DFT results

Calculations on Ba2SnTiO6 in Fm-3m, #225 with GGA-PBE yield a density of 6.427 g/cm³, a mean distance to the nearest neighbour of 2.193 Å, a lattice constant a of 8.219 Å and a shortest distance from Sn to another atom of 2.108 Å. Calculations on ordered Zn0.5Hg0.5S0.5Te0.5 in Pmm2, #25 with r2SCAN meta-GGA yield a density of 6.535 g/cm³, a mean distance to the nearest neighbour of 2.510 Å, a lattice constant a of 4.187 Å, a lattice constant b of 4.284 Å, a lattice constant c of 6.029 Å and a mean distance from the Zn site to its 6 nearest neighbours of 3.013 Å.